Computed values

Q: What does rev-vdW-DF2 give for Co(acac)3 adsorbed on Si-terminated CoSi2(111) precovered with 5.4 Cl per nm² (1.49 nm² cell, acac: acetylacetonate)?
A: The nearest-neighbour C_ads–Si_surf distance is 1.98 Å, the nearest-neighbour C_ads–Co_surf distance is 2.09 Å, the nearest-neighbour O_ads–Si_surf distance is 1.75 Å, the max. C-C bond length (adsorbate) is 1.53 Å, the longest Co-O bond length in the adsorbate is 1.99 Å and the longest C-O bond length in the adsorbate is 1.48 Å.

Task: estimate the rev-vdW-DF2 result for CHCHCCHC adsorbed on Si-terminated HfSi(210) (axes b < c < a).
Answer: nearest-neighbour C_ads–Si_surf distance 1.88 Å, nearest-neighbour C_ads–Hf_surf distance 2.15 Å, max. C-C bond length (adsorbate) 1.43 Å and intramolecular C–H bond length of the adsorbed species 1.10 Å

Task: estimate the rev-vdW-DF2 result for CH3C(CH)CH3 adsorbed on Si-terminated Mo5Si3(110).
Answer: nearest-neighbour C_ads–Si_surf distance 1.85 Å, nearest-neighbour C_ads–Mo_surf distance 2.33 Å and d(C–C) in the adsorbate 1.53 Å

Task: estimate the rev-vdW-DF2 result for CH3CH adsorbed on Si/Ti-terminated C54-TiSi2(131) (axes a < b < c).
Answer: nearest-neighbour C_ads–Si_surf distance 1.88 Å, nearest-neighbour C_ads–Ti_surf distance 2.23 Å, nearest-neighbour H_ads–Ti_surf distance 2.03 Å, longest C-H bond length in the adsorbate 1.15 Å and d(C–C) in the adsorbate 1.51 Å